First-principles data

Calculations on vanadium incorporated on the tungsten sublattice (next to 5 S and 1 Te) in a sheet of ordered WS₁.₅Te₀.₅ (1-in-12 replacement) with r2SCAN meta-GGA (remark: doubtful) yield an ionization potential of 5.84 eV.
With rVV10, we obtain for a freestanding sheet of monoclinic scandium oxyiodide (ScOI) in C2/m (thickness of 2 layers) an ionization potential of 5.85 eV.